Simulation summary

## monoclinic zirconium oxide [P2_1/c, monoclinic], Cu replacing Zr, charge -2, spin 1/2, about C1 symmetry, nucleus: Zr with 7 O at 1.99 to 2.29 Å, 3.75 Å from the atom with the most spin
DD-PBE0 on HSE06 geometries results
remark: hardly checked against measurements for such a metal; the isotropic part lacks core polarization
Zr-91 spin-dipolar hyperfine constant A_dip (A∥ = A_iso + 2A_dip): -0.85 MHz

## monoclinic HfZrO4 (hafnium zirconate) [Pc, monoclinic], H interstitial, polar orthorhombic phase, Hf and Zr in alternate (001) planes, charge 0, spin 1/2, about C1 symmetry, nucleus: Zr with 7 O at 2.03 to 2.29 Å, 3.55 Å from the atom with the most spin
PBEsol on HSE06 geometries results
remark: hardly checked against measurements for such a metal; this charge is never the stable one; the orbital term is left out, and may be large; the isotropic part lacks core polarization
Zr-91 spin-dipolar hyperfine constant A_dip (A∥ = A_iso + 2A_dip): -0.77 MHz